- Zn2NiFe (space group P4/mmm, No. 123): BLYP energy of formation -0.08 eV per atom
- PdCaH2 (space group R-3m, No. 166): RPA@r2SCAN energy of formation -0.48 eV per atom
- TiZrNa2RbCsO6 (space group Amm2, No. 38): r2SCAN+D3(BJ) (remark: doubtful: it includes the strain energy of another functional's geometry) energy of formation -2.71 eV per atom
- CaSr2Ba2O5 (space group Cm, No. 8): r²SCAN energy of formation -2.88 eV per atom
- AuZn5 (space group P-62m): HSE06 energy of formation -0.13 eV per atom
- CsBeBr3 (space group Cmc21): r²SCAN energy of formation -1.68 eV per atom
- PtMoS2Se2 (space group P-6m2, No. 187): r2SCAN+D3(BJ) energy of formation -0.30 eV per atom
- CdPd5As (space group P4/mmm, No. 123): PBEsol energy of formation -0.39 eV per atom
- Ca2KCsP2 (space group P4mm, No. 99): PET-OMAD-S+D3(BJ) (machine-learned potential) energy of formation -0.85 eV per atom
- Co2IrNb (space group P4/mmm, No. 123): PBEsol energy of formation -0.35 eV per atom
- Zr2SSe2Te (space group Cm, No. 8): GAM (remark: doubtful: it includes the strain energy of another functional's geometry) energy of formation -0.82 eV per atom
- NiTiSi2 (space group Pmn21, No. 31): r²SCAN energy of formation -0.55 eV per atom